r²SCAN+rVV10 gives InAuS2 (space group Pnma) an avg. Bader vol. (Au) of 28.2 Å3, an avg. Bader vol. (In) of 17.4 Å3 and an avg. Bader vol. (S) of 25.7 Å3.
DFT-r2SCAN gives Cd4LiAs3 (space group R-3m) an atomic volume of 23.4 A^3/atom.